carbon diselenide (P4₂/mnm, #136), at 1 gigapascals
functional: HSE06+BSE
lowest direct exciton binding energy: 1.256 eV
lowest bright exciton energy: 1.694 eV

yttrium trifluoride (Pmmn, #59)
functional: HSE06+BSE
lowest direct exciton binding energy: 1.313 eV
lowest bright exciton energy: 8.032 eV
RI at 589 nm (incl. excitons): 1.716
expt.: YF3 (Pnma): refractive index = 1.46 (at 2500 nm)

xenon difluoride (I4/mmm, #139), uniaxially strained by +1.5% along [001]
functional: HSE06+BSE
lowest direct exciton binding energy: 3.512 eV
lowest bright exciton energy: 2.722 eV

sulphur trioxide (P2₁/c, #14), uniaxially strained by -2% along [001]
functional: HSE06+BSE
lowest direct exciton binding energy: 2.164 eV
lowest bright exciton energy: 5.858 eV
RI at 589 nm (incl. excitons): 1.709

barium hexafluorozirconate (Fm-3m, #225), -2.25% equibiaxial strain in (110)
functional: HSE06+BSE
lowest direct exciton binding energy: 3.782 eV
lowest bright exciton energy: 6.552 eV
strong-absorption edge at α = 10 × 10⁴ cm⁻¹: 6.686 eV
optical reflectance for 589 nm light: 3.429 %
optical constant n at 589 nm: 1.454

hexagonal lithium peroxide, uniaxially strained by +1.5% along [1-100]
functional: HSE06+BSE
lowest direct exciton binding energy: 2.574 eV

NaSeO₂F (P2₁/m, #11)
functional: HSE06+BSE
lowest direct exciton binding energy: 3.251 eV
lowest bright exciton energy: 2.727 eV

TeSO₄ (C2/c, #15), at 4 gigapascals
functional: HSE06+BSE
lowest direct exciton binding energy: 1.628 eV
lowest bright exciton energy: 2.396 eV

SbNS₂Cl₆ (Immm, #71)
functional: G0W0+BSE
lowest direct exciton binding energy: 2.211 eV
lowest bright exciton energy: 4.008 eV

carbon disulphide (Cmce, #64)
functional: G0W0+BSE
lowest direct exciton binding energy: 2.966 eV
lowest bright exciton energy: 5.360 eV
RI at 589 nm (incl. excitons): 1.730

Cs2TlPO4 (Imm2)
functional: G0W0+BSE
lowest direct exciton binding energy: 0.960 eV
lowest bright exciton energy: 4.566 eV
strong-absorption edge at α = 10 × 10⁴ cm⁻¹: 4.432 eV
optical reflectance for 589 nm light: 9.046 %
optical constant n at 589 nm: 1.860

Hf₂TiSiO₈ (P2/m, #10)
functional: HSE06+BSE
lowest direct exciton binding energy: 0.527 eV
RI at 589 nm (incl. excitons): 2.209

CaLa2TiO6 (R-3)
functional: HSE06+BSE
remark: doubtful
lowest direct exciton binding energy: 0.781 eV
lowest bright exciton energy: 4.374 eV
strong-absorption edge at α = 10 × 10⁴ cm⁻¹: 4.310 eV
optical reflectance for 589 nm light: 14.74 %
optical constant n at 589 nm: 2.246

HfSeHBr (R3m, #160)
functional: G0W0+BSE
lowest direct exciton binding energy: 0.292 eV
lowest bright exciton energy: 3.246 eV
RI at 589 nm (incl. excitons): 2.829

Cs₂PbF₆ (Fm-3m, #225), in the unit cell of Cs₂SnF₆
functional: G0W0+BSE
lowest direct exciton binding energy: 3.021 eV
lowest bright exciton energy: 5.642 eV
RI at 589 nm (incl. excitons): 1.510

Sr2HFBr2 (P-4m2), on the lattice of Ba2HFBr2
functional: HSE06+BSE
lowest direct exciton binding energy: 0.753 eV
lowest bright exciton energy: 4.370 eV
RI at 589 nm (incl. excitons): 1.952